Simulation summary

At the DFT (PBEsol) level, Cd3P2O8 in P-1 shows a lowest zone-center optical phonon frequency (negative if imaginary) of 11.95 cm^-1.
According to SevenNet-l3i5 (machine-learned potential), KAg2PSe4 in I222 has a lowest zone-center optical phonon frequency (negative if imaginary) of 19.05 cm^-1.
According to PET-OMat-S (machine-learned potential), MgAg2SiTe3S in P1 has a lowest zone-center optical phonon frequency (negative if imaginary) of 18.49 cm^-1.
At the SevenNet-l3i5 (machine-learned potential) level, WCr3P6Sb2 in Cm shows a lowest zone-center optical phonon frequency (negative if imaginary) of 63.32 cm^-1.
At the DFT (PBEsol) level, RbCaRhF6 in F-43m shows a lowest zone-center optical phonon frequency (negative if imaginary) of -164.7 cm^-1, a one-third of the trace of the high-frequency dielectric tensor of 2.709, a long-wavelength index of refraction (isotropic average) of 1.646 and a Δn (n_e − n_o) of 0.000.
At the PET-OMAD-S+D3(BJ) (machine-learned potential) level, In3GaAl3As7 in R3m shows a lowest zone-center optical phonon frequency (negative if imaginary) of 25.83 cm^-1.
At the MACE-MPA-0 (machine-learned potential) level, PbB2S4 in I422 shows a lowest zone-center optical phonon frequency (negative if imaginary) of 31.45 cm^-1.
According to PET-OMAD-S+D3(BJ) (machine-learned potential), Ga5PAs2Sb2 in I-4m2 has a lowest zone-center optical phonon frequency (negative if imaginary) of 48.03 cm^-1.
At the PET-OMAD-S (machine-learned potential) level, Rb4KNaBi2 in P-6m2 shows a lowest zone-center optical phonon frequency (negative if imaginary) of 28.76 cm^-1.
At the DFT (PBEsol) level, MgZrAu in P4/nmm shows a lowest zone-center optical phonon frequency (negative if imaginary) of 58.58 cm^-1.
At the PET-OMat-S (machine-learned potential) level, W3Mo3Pt2 in P-4m2 shows a lowest zone-center optical phonon frequency (negative if imaginary) of 94.26 cm^-1.
According to SevenNet-0 (machine-learned potential), SrCaZr2O6 in P4/mmm has a lowest zone-center optical phonon frequency (negative if imaginary) of -192.2 cm^-1.
According to DFT (PBEsol), Ti2MnPt2CuIn2 in P-4m2 has a lowest zone-center optical phonon frequency (negative if imaginary) of 34.42 cm^-1.
According to DFT (PBEsol), ZrNbGa4 in P6/mmm has a lowest zone-center optical phonon frequency (negative if imaginary) of 72.75 cm^-1.
According to PET-OMat-S (machine-learned potential), TaNi6Ge in P4/mmm has a lowest zone-center optical phonon frequency (negative if imaginary) of 121.1 cm^-1.
According to PET-OMat-S (machine-learned potential), VRu2HfN4 in P3m1 has a lowest zone-center optical phonon frequency (negative if imaginary) of -113.6 cm^-1.